1. W (110), bare, HfI4 adsorbed on a full inhibitor layer of aniline (bound by aniline → C6H6N* + ½ H2; 2.7 per nm²), 1.48 nm² supercell: transition-state theory on r²SCAN+rVV10 (remark: not checked against measurements; with estimated vibrations) E_a(molecular desorption, 250 °C) in the Arrhenius rate law 0.98 eV, log10 of the frequency factor for molecular desorption in s⁻¹ at 250 °C 18.8, log10(k_des/s⁻¹) for molecular desorption at 150 °C 7.1, log10(k_des/s⁻¹) for molecular desorption at 250 °C 9.4, log10(k_des/s⁻¹) for molecular desorption at 350 °C 10.9
2. bare Cu(111), HfCl4 adsorbed on a full inhibitor layer of diethyl disulfide (bound by Et2S2 → 2 C2H5S*; 2.7 per nm²), 1.48 nm² cell, gas at 10 Pa: transition-state theory on rev-vdW-DF2//r²SCAN+rVV10 (remark: not checked against measurements; with estimated vibrations) log10(θ) at adsorption-desorption equilibrium for the intact molecule, 250 °C, reactions ignored -9.5